| Formula | System | Functional | Remark | Result |
|---|---|---|---|---|
| C on O's site near the interface of amorphous Al2O3 on β-Ga2O3(-201) | 3.4 Å from interface 1 on the β-Ga2O3 side | HSE06 hybrid DFT | one site in one model; a metastable level; this method missed its lab check | (+1/0) trap energy level above the β-Ga2O3 valence band (ET − EV) 3.30 eV; (0/-1) trap energy level above the β-Ga2O3 valence band (ET − EV) 2.76 eV |
| near-interface O vacancy in a-SiO2/β-Ga2O3(-201) | d = 3.0 Å from interface 1 into a-SiO2, local coordination 2 × Si | HISS | one site in one model; a metastable level in HSE06; not converged with the cell's size; the same calculation in HSE06 missed its lab check | (+2/+1) trap energy level above the β-Ga2O3 valence band (ET − EV) 4.94 eV |